Computed values

Q: What does LDA give for a nanosheet of CoZnBr4 (remark: doubtful: it includes the strain energy of another functional's geometry)?
A: The mixing energy relative to isostructural CoBr2 and ZnBr2 sheets is -1.664 meV/atom.